Q: What does HSE give for a regular Si atom (as a self-trapping site) near the interface of SiO2 on the polar faces of 4H-SiC (1.4 Å into amorphous SiO2 from interface 1 (Si face, (0001), of 4H-SiC), site bonded to 4 O) (remark: one site in one model)?
A: The integrated spin density in charge state 0 is 0.00 μ_B.